First-principles data

Calculations on Zr4CN2 [I-4m2] with rev-vdW-DF2 yield a density of states within about 0.4 eV of the Fermi level of 0.526 states/eV per atom.
Calculations on TiFe2Al [P4/mmm] with PBEsol+DMFT yield a largest lasting moment of a d shell in the paramagnet of 0.333 μB, a largest instantaneous moment of a d shell of 1.687 μB and a mass enhancement of the quasiparticles of 1.442.
With DFT (r2SCAN), we obtain for AuNiO2 [R-3m] a density of states within about 0.4 eV of the Fermi level of 0.450 states/eV per atom, a spin polarisation near the Fermi level of 67.15 % and a largest spin moment on one atom of 1.131 μB.
Calculations on strontium dicarbide [C2/m] with DFT-LDA yield an energy of formation of 0.1 eV/atom. Measurements on SrC2 (I4/mmm) find a formation enthalpy of -18 kcal/mol (298 K).
Calculations on Ba2Au2GaSn [Pmc21] (1/1 SL) with DFT (r2SCAN) yield a mean distance from Ga to its 4 nearest neighbours of 2.890 Å.
Calculations on PtAuAg2 [R3m] with DFT (r2SCAN) yield a lattice constant a of 2.836 Å, a lattice constant c of 28.72 Å, a density of 15.13 g/cm³, a mean distance to the nearest neighbour of 2.836 Å and a mean distance from Pt to its 12 nearest neighbours of 2.860 Å.
Calculations on FePd2Cu [P4/mmm] with WC (remark: doubtful: it includes the strain energy of another functional's geometry) yield an energy of formation of -0.1 eV/atom.
Calculations on Cs2LaScCd2S6 [C2/m] (1/1 SL) with DFT-LDA yield a mean electron mass of 1.00 m_e.
Calculations on PtZn3 [I4/mmm] with PET-OMat-S (machine-learned potential) yield an energy of formation of -0.4 eV/atom.
Calculations on Ta2Pd [I4/mcm] with SCAN yield a density of states within about 0.4 eV of the Fermi level of 0.788 states/eV per atom.
Calculations on FeCo2Pt2Pd3 [P4/nmm] (2/2 SL) with DFT (PBEsol) yield a net moment of 1.0 μB/atom.
With SevenNet-0 (machine-learned potential), we obtain for SrNi2GaSi [P4/nmm] a shear modulus (Hill average) of 24.25 GPa, a Young's modulus (Hill average) of 66.29 GPa, an elastic constant C11 of 123.9 GPa, an elastic constant C12 of 56.45 GPa, an elastic constant C13 of 70.38 GPa and an elastic constant C33 of 103.2 GPa.
Calculations on CsBaSb [P63/mmc] with TPSS yield a hole mass (harmonic mean over directions) of 0.159 m_e.
Calculations on ordered Ga0.5In0.5Se0.5S0.5 [P3m1] with MGGAC yield a computed band gap of 2.0 eV.
With DFT (r2SCAN), we obtain for ordered Mo0.5W0.5 [P4/mmm] (3/3 SL) a density of 14.73 g/cm³, a mean distance to the nearest neighbour of 2.735 Å, a lattice constant a of 3.159 Å, a lattice constant c of 9.483 Å, a mean distance from W to its 8 nearest neighbours of 2.739 Å and a mean distance from Mo to its 8 nearest neighbours of 2.733 Å.
Calculations on a two-dimensional structure of ordered Ga0.5Al0.5Se0.5S0.5 (bilayer, parallel stacking, Se over Se) with HSE06+D3 (remark: doubtful) yield an ionization energy of 5.5 eV.